We ran PBEsol on the band of the skeletal bend at N bonded to two C and Hf (mixed with the skeletal bend at Hf bonded to three N and two O; bend of OH bonded to Hf and Si; the 3rd highest in wavenumber of 3 such; one mode per cell) at the reacting site after the step O-H* + Hf(NEt2)4 → O-Hf(NEt2)3* + HNEt2 on (101) surface of α-cristobalite SiO2 with 4.9 Q³ silanols/nm² (1.6 nm² per periodic cell) (remark: such values missed their lab check in r2SCAN+rVV10; the product may have lower forms) and found that its ω_harm is 387 cm⁻¹.